Formula; Space group; Case; Theory; Remark; ΔE_sub [eV]
Ta2WMo2Si3; C2/c; Pb_{Ta} center, 1 of 8 replaced; optB88-vdW; doubtful: it includes the strain energy of another functional's geometry; 5.09
α-CuInSe2; -; Ag_{Cu} center, 1 of 10 replaced; HSE06; doubtful: it includes the strain energy of another functional's geometry; 0.25
Ru2RhCo3Al6; P1; Mn_{Co} center (site 1 of 3), 1 of 9 replaced; PBEsol; -; 0.77
PtSeTe; C2/m; Ga_{Pt} center (next to 6 Se), 1 of 12 replaced; r2SCAN+D3(BJ); -; -0.51
Ga4As3Bi; C2; Al substituting for Ga (next to 2 As and 2 Bi), 1 in 24; r2SCAN; -; -0.12
La3ZnO6; Cmc2_1; Ga_{Zn} center, 1 of 4 replaced; PBEsol; -; -3.00
Ni2CuAl; I-4m2; Co_{Ni} center (site 1 of 2), 1 of 16 replaced; r2SCAN; doubtful: it includes the strain energy of another functional's geometry; 0.50
TiWNi2Si2; P2_1/m; Mn_{Ni} center (site 2 of 2), 1 of 8 replaced; PBEsol; -; 0.26
Ag2HgSe2; P-1; Zn substituting for Ag, 1 in 14; PBEsol; -; 0.14
Ca5Y3S8; R-3m; Hf_{Ca} center (site 1 of 3), 1 of 10 replaced; r2SCAN+SOC; doubtful; 2.81
Fe5Co; P4/mmm; Cu substituting for Co, 1 in 4; PET-OMat-S (machine-learned potential); -; 0.79
stannite Cu2CdSnTe4; -; In_{Cd} center, 1 of 4 replaced; optB86b-vdW; doubtful: it includes the strain energy of another functional's geometry; 0.35
Mg4RhAg; P4/mmm; Li_{Ag} center, 1 of 4 replaced; r2SCAN; doubtful; 0.26
K4Cu2SbBi; Amm2; Hg_{Cu} center, 1 of 8 replaced; r2SCAN; doubtful; 0.03
Mg3HgSe4; P-43m; Sb_{Se} center, 1 of 16 replaced; HSE06; doubtful: it includes the strain energy of another functional's geometry; 3.31
SnGeBi2Te5; R3m; Cl_{Te} center (next to 6 Bi), 1 of 20 replaced; LDA; doubtful: it includes the strain energy of another functional's geometry; -0.70
CrB-type ScSi; Cmcm; Au_{Sc} center, 1 of 14 replaced; PBEsol; -; 2.26
Ge2N2O; Cm; Sn substituting for Ge, 1 in 12; HSE06; -; 1.28
Sn5S9Se; P3m1; In_{Sn} center (site 5 of 5), 1 of 15 replaced; HSE06+D3(BJ); doubtful: the run may have ended in a false, metastable or unconverged electronic or spin state; 1.14
BaCu2P4; Fddd; As substituting for P, 1 in 24; WC; doubtful: it includes the strain energy of another functional's geometry; 0.40
In5S7; C2/m; Br_{S} center (site 3 of 4), 1 of 21 replaced; PET-OMat-S (machine-learned potential); -; -0.27
Sb4Te3; C2/m; Mn_{Sb} center (site 4 of 4), 1 of 24 replaced; rVV10; -; 0.37
Ca2AgGa3Al4; C222; Hg substituting for Ga (4-fold site), 1 in 9; rMS-RPBEl; doubtful: it includes the strain energy of another functional's geometry; 0.11
In7AsSb6; I-4m2; Hg_{In} center (site 2 of 4), 1 of 14 replaced; r2SCAN; -; 1.02